CeOs2B2 (Fddd, #70) | DFT (PBE) | density 12.01 g/cm³ | energy above competing phases -31 meV/atom | cohesive energy 7.20 eV/atom | states at Fermi level 0.71 per eV per atom
Ni2Mn5O12 (P-1, #2) | DFT (PBE) | density 5.06 g/cm³ | energy above competing phases 26 meV/atom | cohesive energy 4.98 eV/atom
Nb3S5 (Cm) | DFT (PBE) | density 4.95 g/cm³ | energy above competing phases -26 meV/atom | cohesive energy 5.70 eV/atom | states at Fermi level 0.06 per eV per atom
LiZnAs (P63mc, #186) | r2SCAN meta-GGA | density 4.91 g/cm³ | energy above competing phases 34 meV/atom | cohesive energy 2.57 eV/atom [measured: LiZnAs (zincblende, F-43m): density 4.58 g/cm³]
PdTa2S6 (C2/m, #12) | rev-vdW-DF2 | density 6.60 g/cm³ | energy above competing phases 29 meV/atom | states at Fermi level 0.04 per eV per atom
MoP6 (Cmmm, #65) | r2SCAN meta-GGA | density 3.92 g/cm³ | energy above competing phases 165 meV/atom | cohesive energy 3.82 eV/atom | states at Fermi level 0.25 per eV per atom
FeClF2 (Cc, #9) | r²SCAN+U | density 3.47 g/cm³
Be15B2C7 (R3m, #160) | r2SCAN meta-GGA | density 2.47 g/cm³ | energy above competing phases 77 meV/atom | cohesive energy 5.30 eV/atom
InI2Br (P1, #1) | r²SCAN+rVV10 | density 5.07 g/cm³ | energy above competing phases 8 meV/atom | cohesive energy 2.50 eV/atom
V2MoB6 (P6/mmm) | DFT (PBE) | density 5.94 g/cm³ | energy above competing phases 53 meV/atom | cohesive energy 6.66 eV/atom | states at Fermi level 0.42 per eV per atom
perovskite CsCaCl3 | r2SCAN meta-GGA | density 2.93 g/cm³ | energy above competing phases -22 meV/atom | cohesive energy 3.95 eV/atom [measured: density 2.9 g/cm³]
Ba2GdUO6 (Fm-3m) | r2SCAN meta-GGA | density 7.45 g/cm³ | energy above competing phases 34 meV/atom | cohesive energy 6.56 eV/atom
La4ThP3S2 (I4/mmm, #139) | r2SCAN meta-GGA | density 5.95 g/cm³ | energy above competing phases 18 meV/atom | cohesive energy 5.85 eV/atom | states at Fermi level 0.39 per eV per atom
KAuSn (P63/mmc, #194) | DFT (PBE) | density 5.81 g/cm³ | energy above competing phases 105 meV/atom | cohesive energy 2.60 eV/atom | states at Fermi level 0.87 per eV per atom
RhTaO4 (I41md, #109) | DFT (PBE) | density 8.39 g/cm³ | energy above competing phases 22 meV/atom | cohesive energy 6.33 eV/atom
Gd2GeCl2 (P-3m1, #164) | r²SCAN+rVV10 | density 5.67 g/cm³ | energy above competing phases -29 meV/atom | cohesive energy 4.96 eV/atom
PbHg4F6 (P4/nmm, #129) | r2SCAN meta-GGA | density 9.46 g/cm³ | cohesive energy 2.56 eV/atom
KNi2(PO4)2 (R-3, #148) | r2SCAN meta-GGA | density 3.52 g/cm³ | cohesive energy 5.01 eV/atom | states at Fermi level 0.26 per eV per atom
Cs2ZrBiAs (C2/m, #12) | r2SCAN meta-GGA | density 4.74 g/cm³ | energy above competing phases 118 meV/atom | cohesive energy 3.17 eV/atom
Pb2OF2 (Pnma, #62) | r²SCAN+rVV10 | density 8.69 g/cm³ | energy above competing phases 14 meV/atom | cohesive energy 4.22 eV/atom [measured: Pb2OF2 (phase not stated): density 8.16 g/cm³ (tetragonal)]
CaMnGa (P4/nmm, #129) | r2SCAN meta-GGA | density 4.04 g/cm³ | energy above competing phases 4 meV/atom | cohesive energy 3.07 eV/atom | states at Fermi level 0.36 per eV per atom
SBr3 (Pm-3m, #221) | r²SCAN+D4 | density 3.49 g/cm³ | states at Fermi level 0.548 per eV per atom
Mn2SiO6 (P42/mnm) | r2SCAN meta-GGA | density 4.96 g/cm³ | energy above competing phases 56 meV/atom | cohesive energy 5.42 eV/atom
TiVCo4Ge2 (P4/mmm, #123) | r2SCAN meta-GGA | density 8.31 g/cm³ | energy above competing phases 15 meV/atom | cohesive energy 4.88 eV/atom | states at Fermi level 0.29 per eV per atom